Simulation summary

a shorted capacitor of tetragonal (P4mm) BaTiO3 (001) between RuO2-ended SrRuO3(001) electrodes, 17 cation planes thick, ending in BaO, cubic perovskite SrRuO3 strained to fit the film, abrupt single-domain model, at the interface that the polarization points away from
functional: r2SCAN+rVV10
remark: not checked against measurements
surface density of contacts between the film's Ba and the electrode's Ru: 25.4 per nm²
length of the shortest contact between barium in the film and ruthenium in the electrode: 3.45 angstrom
mean contact distance d(Ba_film–Ru_electrode): 3.45 angstrom
surface density of contacts between the film's Ba and the electrode's Sr: 6.4 per nm²
length of the shortest contact between barium in the film and strontium in the electrode: 3.97 angstrom
mean contact distance d(Ba_film–Sr_electrode): 3.97 angstrom